| Formula | Symmetry | Case | expt. | Theory | Result |
|---|---|---|---|---|---|
| A15 V$_3$Ir | No. 223 | sheared by +2.25% between the [001] and [110] axes | unstrained V3Ir (A15, Pm-3n): band gap = 0 eV (a metal, no gap) | HISS | computed bandgap energy 0.0 eV |
| Ti$_3$TaCN$_3$ | No. 123 | - | - | mBEEF | DOS within ~0.2 eV of E$_F$ 0.376 states/eV per atom |
| ScPtCd | No. 107 | - | - | PET-OMat-S (machine-learned potential) | Hill shear modulus 41.15 GPa; E$_{Hill}$ 108.3 GPa; C11 135.1 GPa; C12 105.8 GPa; C13 68.04 GPa; C33 133.3 GPa |
| MgZn$_4$S$_4$Se | No. 160 | ε$_{biax}$ = +1% in the (0001) plane | - | DFT-PBEsol | static ε$_r$ 9 |